Simulation summary

We ran r2SCAN meta-GGA on Bi substituting for Sn in SnSiO4 (space group Cmmm) (1 in 8) and found that its calculated E_LUMO − E_HOMO is 0.000 eV.
When a Ga substitutional on Si (Ga_Si) (site 1 of 7) in monoclinic Ge₅Si₇ (space group Cm) (doped with 14.3% gallium) is calculated with DFT (PBEsol), the calculated E_LUMO − E_HOMO is 0.000 eV.
We ran DFT (PBEsol) on a Cd substitutional on Ga (Cd_Ga) in rhombohedral InGaPAs (space group R3m) (site fraction 1/7) and found that its calculated E_LUMO − E_HOMO is 0.000 eV.
When a neutral Zn vacancy in ZnSiN2 (space group R3m) (28-atom cell) is calculated with HSE06 hybrid DFT, the calculated E_LUMO − E_HOMO is 1.111 eV and the largest on-site spin moment is 0.398 Bohr magnetons.
When C substituting for N (site 3 of 4) in ScIn5N6 (space group R3) (1 in 12) is calculated with DFT (PBE), the calculated E_LUMO − E_HOMO is 0.000 eV.
When a neutral H interstitial in HfZrTiGeO8 (space group I-4) (24-atom cell) is calculated with DFT (PBEsol), the calculated E_LUMO − E_HOMO is 0.000 eV.
We ran DFT (PBE) on a neutral As self-interstitial (Asᵢ) in monoclinic InGaAs₂ (space group Pm) (32 atoms per supercell) and found that its calculated E_LUMO − E_HOMO is 0.000 eV.
We ran PBE+D2 on an As substitutional on Se (As_Se) (next to 3 Sb) in a sheet of GeSb₂Se₄ (in-plane strain ε_xx = ε_yy = +2.4%, 25% As) and found that its calculated E_LUMO − E_HOMO is 0.000 eV.